Simulation summary

Crystal & Space group & Functional & Result \\
\hline
KCO2N6 & P-1 & hybrid DFT (HSE06) & calculated band gap 4.24 eV \\
cubic Al$_{12}$V & Im-3, no. 204 & DFT (r2SCAN) & volume 16.4 Å^3/atom \\
orthorhombic Bi$_2$HgBaK$_2$ & Pmc2$_1$, no. 26 & r2SCAN+rVV10 & DOS(E$_F$) 0.014 per eV per atom \\
monoclinic Zn$_2$Ba$_3$Si$_4$ & C2/m, no. 12 & DFT (r2SCAN) & volume 26.2 Å^3/atom \\
tetragonal VHfSi & I4/mmm, no. 139 & DFT (r2SCAN) & avg. Bader charge (Hf) 1.36 e; avg. Bader charge (V) 0.51 e; avg. Bader charge (Si) -1.86 e \\
monoclinic GaY$_4$AsSe$_2$ & P2/m, no. 10 & DFT (r2SCAN) & magnitude of the As quadrupole coupling constant 15.6 MHz; highest As NQR frequency 7.91 MHz \\
orthorhombic Mo$_5$SiP$_2$ & Immm, no. 71 & DFT (r2SCAN) & perceptual lightness L* 76; a* 2; CIELAB b* -3; C* value in CIELAB color space 3 \\
tetragonal RuW$_8$ & I4/mmm, no. 139 & DFT (r2SCAN) & DOS(E$_F$) 0.69 per eV per atom \\